Q: What does r²SCAN give for Al₆Ga₁₂Zn (space group R3̄, #148)?
A: The bulk resistivity times mean free path along the axis where the product is largest is 12.4 ×10⁻¹⁶ Ω m².

Q: What does r²SCAN give for Rh₃Mg₉La (space group C2/m, #12)?
A: The bulk resistivity times mean free path along the axis where the product is largest is 24.7 ×10⁻¹⁶ Ω m².

Task: estimate the r²SCAN result for Ti2N (space group P-3m1).
Answer: bulk resistivity times mean free path along the axis where the product is largest 11.9 ×10⁻¹⁶ Ω m² and spin polarization of the current -1 %

Q: What does r²SCAN give for InCo₈ (space group I4/mmm, #139)?
A: The bulk resistivity times mean free path along the axis where the product is largest is 15.6 ×10⁻¹⁶ Ω m² and the spin polarization of the current is 70 %.